Simulation summary

Within LDA, rhombohedral BiLa2O6Ti (space group R3) is found to have a highest spin moment of any atom of 0.740 Bohr magnetons.

a (110)-oriented δ-NTi surface (7.5 Å film) was studied in GGA-PBE, where its electronic DOS in a window of about ±0.2 eV centered on the Fermi energy equals 0.522 states/eV per atom.

Within LDA, trigonal Al2Ge2Y (space group P-3m1) is found to have an electronic DOS in a window of about ±0.2 eV centered on the Fermi energy of 0.305 states/eV per atom.

Within GGA-PBEsol, a (11-20)-oriented rhombohedral ordered Cd0.5Zn0.5Se surface (space group R3m) (8.3 Å film) is found to have a VBM depth below vacuum of 5.72 eV.